clean Ta(110), surface Ta atom (bonded to 10 Ta, and to 2 F and S of the adsorbate; 0.1 Å above the adsorbate-free surface's top heavy atom) beside reacted SF6 (split into FS (on Ta) and 5 × F (on Ta)), 0.81 nm⁻² coverage
functional: r2SCAN ΔSCF on r2SCAN+rVV10 geometries
remark: its lab check passed, but had no case like this; other products may be lower
core-level Ta 4f7/2 binding energy (from the Fermi level, calibrated to one measured line): 22.75 eV
core-level Ta 4f7/2 binding-energy shift (relative to the substrate's own line): 1.18 eV
initial-state part of the Ta 4f7/2 shift (relative to the substrate's own line): 1.32 eV
final-state (screening) part of the Ta 4f7/2 shift (relative to the substrate's own line): -0.14 eV